| crystal | symmetry | theory | volume [Å³ per atom] |
|---|---|---|---|
| GeSc2S2Te2 | I-4m2 | PBEsol | 23.7 |